Calculated properties

With HSE06 ΔSCF on r2SCAN geometries, we obtain for Hf on Al's site next to Li on Al's site in wurtzite AlN (space group P63mc) (charge -1, atom: Li with 4 N at 1.98 to 2.08 Å, part of the defect) (remark: such values missed their lab check, which had only other elements) a core-level Li 1s binding-energy shift (relative to Li on Al's site at charge -2) of 0.62 eV. Calculations on a vacancy of Hf next to interstitial Li in monoclinic HfO2 (space group P21/c) (charge -1, atom: Li with 5 O at 1.94 to 2.30 Å, part of the defect) with r2SCAN ΔSCF (remark: such values missed their lab check, which had only other elements) yield a core-level Li 1s binding-energy shift (relative to Li on Hf's site at charge -3) of 0.51 eV, an initial-state part of the Li 1s shift (relative to Li on Hf's site at charge -3) of 0.52 eV and a final-state (screening) part of the Li 1s shift (relative to Li on Hf's site at charge -3) of -0.01 eV.